[r²SCAN+D3(BJ)] orthorhombic C4H6N2S2Ge [#59]: formation enthalpy = -0.08 eV per atom
[HSE06] tetragonal In3PtAu2 [#123] (remark: doubtful: it includes the strain energy of another functional's geometry): formation enthalpy = -0.25 eV per atom
[PET-OMAD-S+D3(BJ) (machine-learned potential)] orthorhombic SbNS2Cl6 [#71]: formation enthalpy = -0.49 eV per atom
[WC] Heusler FeCo2In (remark: doubtful: it includes the strain energy of another functional's geometry): formation enthalpy = 0.08 eV per atom
[SevenNet-0+D3(BJ) (machine-learned potential)] monoclinic CuAgSbO3 [#7]: formation enthalpy = -0.81 eV per atom
[AM05] cubic Ca3IrO6 [#225] (remark: doubtful): formation enthalpy = -1.91 eV per atom
[r²SCAN] rhombohedral Pb2SnTiO6 [#160]: formation enthalpy = -2.09 eV per atom
[PBEsol] MgHgPb2As4 [I-4]: formation enthalpy = 0.03 eV per atom
[LDA] tetragonal ZrV2N [#129] (remark: doubtful: it includes the strain energy of another functional's geometry): formation enthalpy = -1.07 eV per atom
[GAM] tetragonal Zr5Ni2Pd [#115]: formation enthalpy = -0.09 eV per atom
[LDA] monoclinic Sc4SnPTe2 [#10] (remark: doubtful: it includes the strain energy of another functional's geometry): formation enthalpy = -1.20 eV per atom
[OFR2] monoclinic MnSeO5 [#15] (remark: doubtful: it includes the strain energy of another functional's geometry): formation enthalpy = -0.99 eV per atom
[MS2] orthorhombic In3Ga2P2As3 [#44] (remark: doubtful: it includes the strain energy of another functional's geometry): formation enthalpy = -0.26 eV per atom
[PBEsol] orthorhombic La4Y4SnGe3S2 [#38]: formation enthalpy = -1.00 eV per atom
[PET-OMAD-S (machine-learned potential)] monoclinic In3Ga2NAs4 [#8]: formation enthalpy = -0.16 eV per atom
[r²SCAN-L] Pd5AuC2 [C2] (remark: doubtful: it includes the strain energy of another functional's geometry): formation enthalpy = 0.26 eV per atom
[PBEsol] cubic SrMgYTaO6 [#216]: formation enthalpy = -3.01 eV per atom
[PET-OMat-S (machine-learned potential)] orthorhombic Al4N3P [#38]: formation enthalpy = -0.96 eV per atom
[MACE-MPA-0 (machine-learned potential)] orthorhombic ScIn2S4 [#74]: formation enthalpy = -0.98 eV per atom
[RPA@r²SCAN] cubic TaRuFeAl [#216]: formation enthalpy = -0.57 eV per atom
[LDA] trigonal TaPt4Se8Te2 [#156] (remark: doubtful: it includes the strain energy of another functional's geometry): formation enthalpy = -0.36 eV per atom
[rev-vdW-DF2] hexagonal PtMo2Se2Te4 [#187]: formation enthalpy = -0.13 eV per atom
[PET-OMat-S (machine-learned potential)] tetragonal TiRu4Ge3 [#139]: formation enthalpy = -0.43 eV per atom
[vdW-DF-C09] orthorhombic Ba2SrNb3O9 [#65]: formation enthalpy = -3.21 eV per atom